Computed values

According to PBEsol, trigonal SiO2 (No. 152) (α-quartz type, relaxed shear deformation along [-12-10] on (0001)) (remark: the indices depend on the axes' setting, which may be turned 180° about c from the usual one) has a shear stress based on instantaneous area at a shear strain γ of 1.4% of 0.62 GPa, a shear stress based on instantaneous area at a shear strain γ of 3.5% of 1.54 GPa, a shear stress based on instantaneous area at a shear strain γ of 7% of 3.00 GPa and a shear stress based on instantaneous area at a shear strain γ of 10.5% of 4.64 GPa.

According to r²SCAN, TiSi2 (Fddd) (C54 structure, axes b < a < c, in shear on (011) along [01-1], other stresses relaxed) has a shear stress based on instantaneous area at a shear strain γ of 1.4% of 2.00 GPa, a shear stress based on instantaneous area at a shear strain γ of 3.5% of 4.89 GPa, a shear stress based on instantaneous area at a shear strain γ of 7% of 9.29 GPa, a shear stress based on instantaneous area at a shear strain γ of 10.5% of 13.6 GPa, a shear stress based on instantaneous area at a shear strain γ of 14% of 17.4 GPa and a shear stress based on instantaneous area at a shear strain γ of 17.5% of 20.1 GPa.

At the RPBE level, cubic Al (No. 225) ((111)[11-2] shear superimposed on a constant hydrostatic tensile stress of 2 GPa, other stress components relaxed, stress and strain relative to the hydrostatic state) (remark: past the first instability in r2SCAN) shows a shear stress based on instantaneous area at a shear strain γ of 17.5% of 2.61 GPa, a shear stress based on instantaneous area at a shear strain γ of 19.8% of 2.67 GPa, a shear stress based on instantaneous area at a shear strain γ of 21% of 2.65 GPa, a shear stress based on instantaneous area at a shear strain γ of 22.8% of 2.58 GPa and a shear stress based on instantaneous area at a shear strain γ of 24.5% of 2.43 GPa.

According to RPBE, an ordered alloy formed by replacing 1 out of every 2 Ge atoms with Sn in Ge (No. 227) (electrically neutral F-43m cell of GeSn, shear loading along [11-2] on (111), fully relaxed apart from the imposed shear) has a shear stress based on instantaneous area at a shear strain γ of 1.4% of 0.31 GPa, a shear stress based on instantaneous area at a shear strain γ of 3.5% of 0.77 GPa, a shear stress based on instantaneous area at a shear strain γ of 7% of 1.47 GPa, a shear stress based on instantaneous area at a shear strain γ of 10.5% of 2.08 GPa, a shear stress based on instantaneous area at a shear strain γ of 14% of 2.60 GPa and a shear stress based on instantaneous area at a shear strain γ of 17.5% of 3.02 GPa.

At the r²SCAN level, cubic Nb (No. 229) (pure shear stress on the (001) plane in the [100] direction) shows a shear stress based on instantaneous area at a shear strain γ of 1.4% of 0.15 GPa and a shear stress based on instantaneous area at a shear strain γ of 3.5% of 0.34 GPa.

At the PBEsol level, Si3N4 (P63/m) (β-Si3N4-type structure, in shear on (01-10) along [0001], other stresses relaxed) shows a shear stress based on instantaneous area at a shear strain γ of 1.4% of 1.35 GPa, a shear stress based on instantaneous area at a shear strain γ of 3.5% of 3.36 GPa, a shear stress based on instantaneous area at a shear strain γ of 7% of 6.62 GPa, a shear stress based on instantaneous area at a shear strain γ of 10.5% of 9.70 GPa, a shear stress based on instantaneous area at a shear strain γ of 14% of 12.6 GPa and a shear stress based on instantaneous area at a shear strain γ of 17.5% of 15.2 GPa.

At the RPBE level, ZrB2 (P6/mmm) (AlB2-type structure, in shear on (0001) along [1-100], other stresses relaxed) shows a shear stress based on instantaneous area at a shear strain γ of 21% of 37.2 GPa.

At the r²SCAN level, hexagonal GaN (No. 186) (hexagonal wurtzite, shear plane (11-20), shear direction [0001], cell otherwise free to deform) shows a shear stress based on instantaneous area at a shear strain γ of 21% of 19.5 GPa, a shear stress based on instantaneous area at a shear strain γ of 24.5% of 22.3 GPa, a shear stress based on instantaneous area at a shear strain γ of 28% of 24.9 GPa and a shear stress based on instantaneous area at a shear strain γ of 31.5% of 27.1 GPa.

According to r²SCAN, cubic InP (No. 216) (pure shear stress on the (111) plane in the [11-2] direction) has a shear stress based on instantaneous area at a shear strain γ of 42% of 4.71 GPa and a shear stress based on instantaneous area at a shear strain γ of 45.5% of 4.59 GPa.

According to RPBE, tetragonal MoSi2 (No. 139) (C11b crystal, shear plane (001), shear direction [110], cell otherwise free to relax) has a shear stress based on instantaneous area at a shear strain γ of 21% of 31.1 GPa, a shear stress based on instantaneous area at a shear strain γ of 24.5% of 32.1 GPa, a shear stress based on instantaneous area at a shear strain γ of 26.2% of 31.8 GPa and a shear stress based on instantaneous area at a shear strain γ of 28% of 30.4 GPa.

At the r²SCAN level, cubic ZrN (No. 225) (pure shear stress on the (001) plane in the [110] direction) shows a shear stress based on instantaneous area at a shear strain γ of 21% of 26.0 GPa, a shear stress based on instantaneous area at a shear strain γ of 24.5% of 28.5 GPa, a shear stress based on instantaneous area at a shear strain γ of 28% of 29.6 GPa, a shear stress based on instantaneous area at a shear strain γ of 31.5% of 29.4 GPa and a shear stress based on instantaneous area at a shear strain γ of 35% of 27.9 GPa.

According to RPBE, cubic W (No. 229) ((112)[-1-11] shear at a constant hydrostatic pressure of 8 GPa, other stress components relaxed, stress and strain relative to the hydrostatic state) has a shear stress based on instantaneous area at a shear strain γ of 19.2% of 17.8 GPa and a shear stress based on instantaneous area at a shear strain γ of 21% of 17.1 GPa.

At the r²SCAN level, monoclinic HfO2 (No. 14) (baddeleyite structure, a < b < c, β = 100°, (011)[100] shear, all other stress components relaxed) shows a shear stress based on instantaneous area at a shear strain γ of 11.8% of 11.3 GPa.

At the RPBE level, TaN (P-6m2) (WC-type structure, in shear on (0001) along [1-100], other stresses relaxed) shows a shear stress based on instantaneous area at a shear strain γ of 1.4% of 3.12 GPa, a shear stress based on instantaneous area at a shear strain γ of 3.5% of 7.74 GPa, a shear stress based on instantaneous area at a shear strain γ of 7% of 15.0 GPa, a shear stress based on instantaneous area at a shear strain γ of 10.5% of 21.2 GPa, a shear stress based on instantaneous area at a shear strain γ of 12.2% of 23.3 GPa and a shear stress based on instantaneous area at a shear strain γ of 14% of 24.6 GPa.

According to r²SCAN, Si (Fd-3m) (in shear on (110) along [1-10], other stresses relaxed) has a shear stress based on instantaneous area at a shear strain γ of 1.4% of 0.75 GPa, a shear stress based on instantaneous area at a shear strain γ of 3.5% of 1.87 GPa, a shear stress based on instantaneous area at a shear strain γ of 7% of 3.69 GPa, a shear stress based on instantaneous area at a shear strain γ of 10.5% of 5.41 GPa, a shear stress based on instantaneous area at a shear strain γ of 14% of 6.88 GPa and a shear stress based on instantaneous area at a shear strain γ of 17.5% of 8.08 GPa.

According to RPBE, cubic Pt (No. 225) (pure shear stress on the (111) plane in the [1-10] direction) (remark: so low a stress is rough, and there may be a later peak; sensitive to the electronic smearing) has a shear stress based on instantaneous area at a shear strain γ of 7% of 1.26 GPa and a shear stress based on instantaneous area at a shear strain γ of 10.5% of 0.61 GPa.